Simulation summary

Cu in #225, cobalt impurity atom on the (111) facet, stepped (557) surface, no reconstruction, close-packed A steps separated by 12.4 Å terraces, one topmost-layer Cu replaced by Co every 7.6 Å along the bottom of the step / PBEsol / local magnetic moment on Co 1.4 μB